With PBEsol, we obtain for tetragonal CrTaO4 in I41md, tetragonal a unit-cell edge length a of 6.577 Å, a c of 5.969 Å, a mass per unit volume of 7.639 g/cm^3, a nearest-neighbor distance averaged over all atoms of 1.943 Å, a shortest center-to-vertex distance in the Ta coordination polyhedron of 1.928 Å and a longest Ta bond length in the first coordination shell of 2.032 Å.

With PBE, we obtain for tetragonal SnSiO4 in P-421m, tetragonal (+0.75% (001) biaxial strain) a unit-cell edge length a of 4.559 Å, a c of 5.950 Å, a mass per unit volume of 5.660 g/cm^3, a nearest-neighbor distance averaged over all atoms of 1.847 Å, a shortest center-to-vertex distance in the Si coordination polyhedron of 1.805 Å and a longest Si bond length in the first coordination shell of 1.929 Å.

With PBEsol, we obtain for Hg2SeTe in P3m1 (+2% uniaxial strain along [11-20]) a unit-cell edge length a of 4.456 Å, a c of 7.292 Å, a mass per unit volume of 7.929 g/cm^3, a nearest-neighbor distance averaged over all atoms of 2.698 Å, a shortest center-to-vertex distance in the Hg coordination polyhedron of 2.658 Å and a longest Hg bond length in the first coordination shell of 2.825 Å.

With PBE+U, we obtain for tetragonal GdSmB12 in P4/mmm, tetragonal a unit-cell edge length a of 5.818 Å and a c of 4.114 Å.

Calculations on InGaO3 in R3c (-3% biaxial strain in the (0001) plane) with PBEsol yield a unit-cell edge length a of 5.109 Å, a c of 14.20 Å, a mass per unit volume of 7.216 g/cm^3, a nearest-neighbor distance averaged over all atoms of 1.954 Å, a shortest center-to-vertex distance in the O coordination polyhedron of 1.921 Å and a longest O bond length in the first coordination shell of 2.230 Å.

With r²SCAN, we obtain for monoclinic HfWO4 in P21, monoclinic (uniaxial strain ε = +1.2% along [100]) a unit-cell edge length a of 5.090 Å, a unit-cell edge length b of 4.977 Å, a c of 5.303 Å, a mass per unit volume of 10.79 g/cm^3, a nearest-neighbor distance averaged over all atoms of 2.061 Å and a shortest center-to-vertex distance in the W coordination polyhedron of 2.029 Å.

Calculations on orthorhombic Sc2InAl2N5 in Immm, orthorhombic with PBEsol yield a unit-cell edge length a of 3.089 Å, a unit-cell edge length b of 4.421 Å, a c of 15.34 Å, a mass per unit volume of 5.211 g/cm^3, a nearest-neighbor distance averaged over all atoms of 2.119 Å and a shortest center-to-vertex distance in the N coordination polyhedron of 2.074 Å.

With PBE, we obtain for orthorhombic Mn2Zn3Ga2 in Pnma, orthorhombic a unit-cell edge length a of 7.888 Å, a unit-cell edge length b of 4.315 Å and a c of 12.26 Å.

Calculations on tetragonal Eu2NbC2 in P42/mnm, tetragonal with PBE+U yield a unit-cell edge length a of 6.060 Å and a c of 10.77 Å.

With PBEsol, we obtain for GeSi2O6 in C2 (+0.8% biaxial strain in the (100) plane) a unit-cell edge length a of 8.630 Å, a unit-cell edge length b of 4.971 Å, a c of 5.555 Å, a mass per unit volume of 3.133 g/cm^3, a nearest-neighbor distance averaged over all atoms of 1.639 Å and a shortest center-to-vertex distance in the Ge coordination polyhedron of 1.740 Å.

Calculations on rhombohedral Na2TaNbO6 in R3, rhombohedral (-1% (0001) biaxial strain) with PBE yield a unit-cell edge length a of 5.322 Å, a c of 15.97 Å, a mass per unit volume of 5.286 g/cm^3, a nearest-neighbor distance averaged over all atoms of 1.999 Å, a shortest center-to-vertex distance in the Nb coordination polyhedron of 1.905 Å and a longest Nb bond length in the first coordination shell of 2.121 Å.

With PBEsol, we obtain for trigonal W3MoCrN5 in P3m1, trigonal a unit-cell edge length a of 2.823 Å, a c of 14.02 Å, a mass per unit volume of 13.21 g/cm^3, a nearest-neighbor distance averaged over all atoms of 2.133 Å, a shortest center-to-vertex distance in the W coordination polyhedron of 2.130 Å and a longest W bond length in the first coordination shell of 2.199 Å.

Calculations on trigonal AgCuAl in P3m1, trigonal (at 9 GPa) with r²SCAN yield a unit-cell edge length a of 2.751 Å, a c of 6.327 Å, a mass per unit volume of 7.944 g/cm^3, a nearest-neighbor distance averaged over all atoms of 2.560 Å, a shortest center-to-vertex distance in the Ag coordination polyhedron of 2.686 Å and a longest Ag bond length in the first coordination shell of 2.751 Å.

With PBEsol, we obtain for monoclinic Ge3Si3N8 in Pm, monoclinic (uniaxial strain ε = -1.5% along [100]) a unit-cell edge length a of 7.705 Å, a unit-cell edge length b of 3.001 Å, a c of 7.854 Å, a mass per unit volume of 4.341 g/cm^3, a nearest-neighbor distance averaged over all atoms of 1.766 Å and a shortest center-to-vertex distance in the N coordination polyhedron of 1.733 Å.

Calculations on monoclinic Ti2MoPtSi4 in Pm, monoclinic with r²SCAN yield a unit-cell edge length a of 4.820 Å, a unit-cell edge length b of 3.739 Å, a c of 6.484 Å, a mass per unit volume of 7.099 g/cm^3, a nearest-neighbor distance averaged over all atoms of 2.442 Å and an angle β between the conventional lattice vectors a and c of 92.48 °.

Calculations on Si8C7Ge in Pm (+1.5% uniaxial strain along [001]) with PBE yield a unit-cell edge length a of 7.627 Å, a unit-cell edge length b of 3.144 Å, a c of 7.783 Å, a mass per unit volume of 3.398 g/cm^3, a nearest-neighbor distance averaged over all atoms of 1.928 Å and a shortest center-to-vertex distance in the C coordination polyhedron of 1.873 Å.

Calculations on monoclinic CoCu3Al5 in P2/m, monoclinic (at 6 GPa) with PBEsol yield a unit-cell edge length a of 4.877 Å, a unit-cell edge length b of 3.973 Å, a c of 6.692 Å, a mass per unit volume of 4.928 g/cm^3, a nearest-neighbor distance averaged over all atoms of 2.346 Å and a shortest center-to-vertex distance in the Al coordination polyhedron of 2.300 Å.

With PBEsol, we obtain for orthorhombic W3Hf5Si6Ge2 in Pmm2, orthorhombic (uniaxial strain ε = -1.2% along [010]) a unit-cell edge length a of 3.231 Å, a unit-cell edge length b of 8.007 Å, a c of 10.20 Å, a mass per unit volume of 11.06 g/cm^3, a nearest-neighbor distance averaged over all atoms of 2.626 Å and a shortest center-to-vertex distance in the Ge coordination polyhedron of 2.589 Å.

Calculations on BiSb in P4/mmm with PBEsol yield a unit-cell edge length a of 3.157 Å, a c of 6.280 Å, a mass per unit volume of 8.773 g/cm^3 and a nearest-neighbor distance averaged over all atoms of 3.140 Å. Measurements on BiSb (R-3m) find a density of 8.392 g/cm³ (284.15 K, specific gravity of Bi-Sb alloy).

Calculations on orthorhombic GeSb2Se2Te2 in Imm2, orthorhombic with PBEsol yield a unit-cell edge length a of 5.801 Å, a unit-cell edge length b of 5.882 Å, a c of 11.71 Å, a mass per unit volume of 6.059 g/cm^3 and a nearest-neighbor distance averaged over all atoms of 2.715 Å.

Calculations on monoclinic Ru2CoNiSi8 in Cm, monoclinic (uniaxial strain ε = -2% along [001]) with r²SCAN yield a unit-cell edge length a of 12.54 Å, a unit-cell edge length b of 3.784 Å, a c of 6.834 Å, a mass per unit volume of 5.595 g/cm^3, a nearest-neighbor distance averaged over all atoms of 2.294 Å and a shortest center-to-vertex distance in the Ni coordination polyhedron of 2.272 Å.

With PBE+U, we obtain for Bi2Cr2Mn2O9 in Pbam a unit-cell edge length a of 8.299 Å, a unit-cell edge length b of 8.761 Å and a c of 6.219 Å.

Calculations on MgCd2CoO4 in Cm with PBEsol yield a unit-cell edge length a of 5.830 Å, a unit-cell edge length b of 3.373 Å, a c of 11.14 Å, a mass per unit volume of 5.640 g/cm^3, a nearest-neighbor distance averaged over all atoms of 2.018 Å and an angle β between the conventional lattice vectors a and c of 90.23 °.

Calculations on tetragonal Ti2CN in P4/mmm, tetragonal with PBEsol yield a unit-cell edge length a of 3.003 Å, a c of 4.249 Å, a mass per unit volume of 5.276 g/cm^3, a nearest-neighbor distance averaged over all atoms of 2.124 Å, a shortest center-to-vertex distance in the Ti coordination polyhedron of 2.124 Å and a longest Ti bond length in the first coordination shell of 2.124 Å.